Calculated properties

With r²SCANh, we obtain for Sc2WO6 in P21/c, No. 14 a total magnetic moment per atom of 0.0 μB/atom.
With r²SCAN+rVV10, we obtain for InSbS in C2/m, No. 12 a crystallographic density D_x of 5.04 g/cm^3, a decomposition energy ΔE_d (compound minus competing phases) of 57 meV/atom and an E_coh per atom of 3.25 eV per atom.
Calculations on Na2MgNb4O8 in P2/c, No. 13 with the Bethe-Salpeter equation (on r²SCAN's bands) yield an E_b^BSE (lowest singlet exciton) of 0.201 eV.
With r2SCAN, we obtain for Mg4CdS5 in R-3m, No. 166 an E_form of -1.5 eV per atom.
Calculations on Ba2PbInTi2Nb2O12 in P-4m2, No. 115 with Meep, on r²SCAN yield an extinction ratio of the wire-grid polariser at a wavelength of 248 nm of 51.1 dB and a 248 nm transmittance as a wire-grid polarizer of 41 %.
Calculations on Sr2EuMgSi2O8 in P-3, No. 147 with r2SCAN yield a calculated band gap of 1.1 eV.
Calculations on the MgHf3B8 (11-21) surface in P6/mmm, No. 191 with r2SCAN yield a surface energy σ of 2.9 J m⁻².
With r²SCAN+U, we obtain for Ca5CuO6 in C2/m, No. 12 a total magnetic moment per atom of 0.0 μB/atom.